Computed values

formula & symmetry & functional & remark & result \\
\hline
Al$_{4}$Ni$_{3}$Co$_{2}$ & P$\bar{3}$1m, No. 162 & r²SCAN & the magnetic order is undecided & largest atomic magnetic moment 2.02 μB; magnetization 0.03 T; magnitude of the spin polarisation of the Fermi-level density of states 3 %; energy by which FM order is favored over the best competing order 0.0 meV per magnetic atom \\
GaP grown in a hydrogen ambient (10^−1 bar, 1000 °C, anion share 0.57) with Be at a doping level of 10^19.3 cm⁻³ and given a post-growth anneal at 550 °C & - & VASP (PBEsol) & - & decimal logarithm of the hole number density per cubic centimetre 19.30; log10 of the compensating charge concentration in cm⁻³ 14.7; solute supersaturation Δμ -0.546 eV \\